Within DFT (r2SCAN), orthorhombic Zr-V-Zn compound ZrVZn (space group Imma) is found to have a formation energy of -0.16 eV per atom.
AlSnN (space group P3m1) was studied in r2SCAN+rVV10, where its formation energy equals -0.96 eV per atom.
LaMg2AsS5 (space group P21) was studied in r2SCAN+rVV10, where its formation energy equals -1.48 eV per atom.
Within DFT (r2SCAN), tetragonal tungsten silicide W<sub>4</sub>Si<sub>3</sub> (space group I4/mcm) is found to have a formation energy of 0.07 eV per atom.
Au2TiSi (space group Pmmn) was studied in DFT (r2SCAN), where its formation energy equals -0.38 eV per atom.
cubic W-Fe-Zn compound WFe<sub>2</sub>Zn (space group Fm-3m) was studied in DFT (r2SCAN), where its formation energy equals 0.12 eV per atom.
monoclinic barium lanthanum oxide BaLa<sub>3</sub>O<sub>3</sub> (space group Pm) was studied in DFT (r2SCAN), where its formation energy equals -2.59 eV per atom.
rhombohedral indium tungsten nitride InWN<sub>3</sub> (space group R-3m) was studied in DFT (r2SCAN), where its formation energy equals -0.19 eV per atom.
Within DFT (r2SCAN), tetragonal dititanium carbide (space group P4<sub>2</sub>/nnm) (no spin) is found to have a formation energy of -0.12 eV per atom.
Within DFT (r2SCAN), VCr2Cu (space group P4/nmm) is found to have a formation energy of 0.03 eV per atom.
triclinic ZnGaSi<sub>2</sub>P<sub>4</sub> (space group P1) was studied in r2SCAN+rVV10, where its formation energy equals -0.35 eV per atom.
L21 Ni<sub>2</sub>ZrGa was studied in DFT (r2SCAN), where its formation energy equals -0.54 eV per atom.
Within DFT (r2SCAN), NbGe3 (space group F222) is found to have a formation energy of -0.12 eV per atom.
Within DFT (r2SCAN), monoclinic gallium molybdenum oxide Ga<sub>2</sub>MoO<sub>6</sub> (space group C2) is found to have a formation energy of -2.04 eV per atom.
tetragonal BaSr<sub>2</sub>Mn<sub>4</sub>Hg<sub>2</sub>As<sub>4</sub> (space group I4/mmm) was studied in DFT (r2SCAN), where its formation energy equals -0.83 eV per atom.
rhombohedral Na<sub>7</sub>CuOs<sub>4</sub>Ta<sub>4</sub>O<sub>24</sub> (space group R3) was studied in r2SCAN+U, where its formation energy equals -2.16 eV per atom.
Within r2SCAN+rVV10, rhombohedral Sn<sub>2</sub>SiO<sub>4</sub> (space group R-3) is found to have a formation energy of -1.98 eV per atom.
Within DFT (r2SCAN), orthorhombic titanium monosilicide (space group Pnma) (no spin) is found to have a formation energy of -0.64 eV per atom. When TiSi (orthorhombic, Pnma) is measured, the formation enthalpy is -39.2 kcal/mol.
Within r2SCAN+U, BiNi2ScO6 (space group Pmc21) is found to have a formation energy of -1.76 eV per atom.
monoclinic Sr-Cu-Sn-Bi compound SrCu<sub>2</sub>Sn<sub>2</sub>Bi<sub>4</sub> (space group P2<sub>1</sub>/m) was studied in DFT (r2SCAN), where its formation energy equals -0.19 eV per atom.
orthorhombic lanthanum lutetium telluride LaLuTe<sub>3</sub> (space group Cmcm) was studied in r2SCAN+rVV10, where its formation energy equals -1.73 eV per atom.
Within DFT (r2SCAN), HfNbSi2 (space group Pmmn) is found to have a formation energy of -0.71 eV per atom.
MoMnSi (space group Pnma) was studied in DFT (r2SCAN), where its formation energy equals -0.36 eV per atom.
Within DFT (PBEsol), Zr3CoC3 (space group Pmmm) is found to have a formation energy of -0.72 eV per atom.
Within r2SCAN+rVV10, monoclinic copper manganese hafnium sulfide Cu<sub>2</sub>MnHfS<sub>4</sub> (space group P2<sub>1</sub>/c) is found to have a formation energy of -1.03 eV per atom.
orthorhombic calcium palladium oxide CaPdO<sub>2</sub> (space group Cmcm) was studied in DFT (r2SCAN), where its formation energy equals -1.88 eV per atom.
tetragonal silver chromium vanadium selenide AgCrVSe<sub>4</sub> (space group P4<sub>1</sub>22) was studied in r2SCAN+rVV10, where its formation energy equals -0.67 eV per atom.
cubic Nb-Pt compound NbPt<sub>3</sub> (space group Pm-3m) was studied in DFT (r2SCAN), where its formation energy equals -0.56 eV per atom.
Within DFT (r2SCAN), tetragonal Ni-Pd-Cu-Ag compound Ni<sub>2</sub>Pd<sub>3</sub>Cu<sub>2</sub>Ag (space group P-4m2) is found to have a formation energy of 0.03 eV per atom.
Within DFT (r2SCAN), orthorhombic rhodium indium antimonide Rh<sub>2</sub>InSb (space group Pmn2<sub>1</sub>) is found to have a formation energy of -0.45 eV per atom.
triclinic strontium yttrium bismuth selenide SrY<sub>2</sub>BiSe<sub>6</sub> (space group P-1) was studied in DFT (r2SCAN), where its formation energy equals -1.66 eV per atom.
Within DFT (r2SCAN), Sr3Y2P4 (space group C2/c) is found to have a formation energy of -1.40 eV per atom.